Simulation summary

Calculations on the (110) surface of AgHgZnGaSe4 [I-4] with r²SCAN+rVV10 yield a surface energy σ of 0.5 J/m^2.